DFT results

| formula | case | theory | remark | lower limit of log10 of the uptake rate on Cu(111) over that on fluorinated SiO2 (150 °C) | lower limit of log10 of the uptake rate on Cu(111) over that on fluorinated SiO2 (250 °C) | lower limit of log10 of the uptake rate on Cu(111) over that on fluorinated SiO2 (350 °C) | upper limit of log10 of the uptake rate on Cu(111) over that on fluorinated SiO2 (150 °C) | upper limit of log10 of the uptake rate on Cu(111) over that on fluorinated SiO2 (250 °C) | upper limit of log10 of the uptake rate on Cu(111) over that on fluorinated SiO2 (350 °C) |
|---|---|---|---|---|---|---|---|---|---|
| bare Cu(111) versus amorphous SiO2 with 4.1 F per nm² | initial uptake of HfCl4 with no inhibitor, precursor pressure of 10 Pa | transition-state theory on rev-vdW-DF2//r2SCAN+rVV10 (no better than guessing on published processes) | this method missed its lab check on sticking probabilities; first steps on ideal surfaces, not a film's selectivity; one patch of a glass that a learned potential made; the limits are for a further step that takes 1 s or no time; the slab has a lower form; this approach missed its lab check on selectivity | 2.8 | 0.0 | -1.9 | 13.8 | 13.7 | 14.2 |